Simulation summary

We ran GGA-PBEsol on a (001) film of BaCuSe$_{2}$ (about 9 Å thick (on the ordered crystal's own axes)) and found that its work function is 4.86 eV.
We ran GGA-PBEsol on the orthorhombic SrRh$_{2}$B$_{2}$(010) surface (space group Fddd, No. 70) (9.3 Å film) and found that its work function is 3.92 eV.
We ran HSE on a (001) film of SrZn (about 12 Å thick) and found that its work function is 2.74 eV.
We ran GGA-PBEsol on the (010) surface of Pt6NiZn2 (space group Fmmm) (11.2 Å film) and found that its work function is 5.66 eV.